Compound; Symmetry; System; Method; Remark; Result
Fe₂MnGe; F4̄3m; -; DFT (r2SCAN); doubtful; bulk modulus 134 GPa
Au2Pd3Sn2; C2/m; (001) surface, 19.6 Å film; DFT (PBEsol); -; vacuum work function 4.61 eV
AsP₃; R3; neutral V_P, supercell size: 36 atoms; DFT (LDA); -; "total spin moment per cell 0.991 Bohr magnetons; highest spin magnetic moment among all atomic sites 0.190 Bohr magnetons"
NiCoHf₂Ge₄; Pm; -; DFT (r2SCAN); -; "unit-cell parameter a 5.622 Å; b-axis length 3.840 Å; lattice parameter c 6.290 Å; ρ 10.33 g/cm3; ⟨dNN⟩ 2.488 Å; mean bond length at the Ge site for 3-fold coordination 2.431 Å"
HSbS₂; P1̄; neutral V_Sb, supercell size: 32 atoms; r2SCAN+D3(BJ); doubtful: the result may have an error that comes from the set-up or the analysis; average outward relaxation of the first-neighbor shell around the defect 0.934 Å
(0001) GaAg₂Ca₄ surface; R3̄m; 8.3 Å thick layer; DFT (LDA); doubtful: it includes the strain energy of another functional's geometry; γ_surf 0.68 J m-2
AlReMn; I4mm; -; PBEsol+DMFT; -; "largest persistent d-electron local moment in the paramagnet 0.252 Bohr magnetons; largest unscreened (instantaneous) d-shell local moment 1.932 Bohr magnetons; mass enhancement m*/m 1.254"
Cu₄W; Pm; neutral Cu_W (14-fold site), copper-rich, 30 atoms/cell; DFT (r2SCAN); -; defect formation enthalpy ΔHf 0.86 eV